## Pb6SSe3Te2 in Pmm2, substitutional Ga on the Pb site (site 1 of 6), 1/24 substitution
PBEsol results
remark: doubtful
substitution energy: 0.55 eV

## Fe2B in I4/mcm, Cu substituting for Fe, 1 in 16
PBEsol results
substitution energy: 1.07 eV

## intermetallic Ca2RuIrSn4 in Amm2, substitutional Fe on the Ir site, 1/4 substitution
HSE06 results
substitution energy: 1.69 eV

## calcium difluoride in Fm-3m, substitutional Pd on the Ca site, 1/8 substitution
AM05 results
remark: doubtful: it includes the strain energy of another functional's geometry
substitution energy: 9.52 eV

## W2S3Te in P3m1, As substituting for S (site 2 of 6), 1 in 18
SCAN results
remark: doubtful: it includes the strain energy of another functional's geometry
substitution energy: 1.77 eV

## AgGaSTe in I212121, substitutional Bi on the Te site, 1/8 substitution
HSE06 results
remark: doubtful: it includes the strain energy of another functional's geometry
substitution energy: 1.81 eV

## CsCl-type TiRu, substitutional Si on the Ti site, 1/16 substitution
PBEsol results
substitution energy: -0.38 eV

## Ba2ZnO3 (barium zinc oxide) in C2/c, substitutional Pd on the Zn site, 1/4 substitution
PBEsol results
substitution energy: 2.94 eV

## intermetallic Ni6CuIn5 in P-6m2, substitutional Ga on the In site (site 2 of 4), 1/15 substitution
r2SCAN results
substitution energy: -0.36 eV

## Hf4CuSi (hafnium copper silicide) in P4/mcc, substitutional Nb on the Hf site, 1/16 substitution
r2SCAN results
substitution energy: 0.11 eV

## pyrite iridium dioxide, substitutional Si on the O site, 1/32 substitution
r2SCAN results
remark: doubtful
substitution energy: 2.45 eV

## TaWS4 (tantalum tungsten sulfide) in R3m, substitutional P on the S site (site 4 of 4), 1/16 substitution
LDA results
remark: doubtful: it includes the strain energy of another functional's geometry
substitution energy: 2.23 eV